Simulation summary

a shorted capacitor of polar (Pca21) HfO2 (001) between W(110) electrodes, 8 cation planes thick, bcc W strained to fit the film, abrupt single-domain model, polarization counted from cubic fluorite, with 1/2 O removed and 1/2 N added for each outermost cation at its top interface, polarized away from the top interface, planes counted from the interface that the polarization points away from by r2SCAN+rVV10 (remark: not checked against measurements) => layer-resolved density of states at EF for cation layer 1 0.088 per eV per cation, layer-resolved density of states at EF for cation layer 2 0.0035 per eV per cation, layer-resolved density of states at EF for cation layer 3 0.00028 per eV per cation, layer-resolved density of states at EF for cation layer 4 2.1e-05 per eV per cation, layer-resolved density of states at EF for cation layer 5 5.3e-05 per eV per cation, layer-resolved density of states at EF for cation layer 6 0.00062 per eV per cation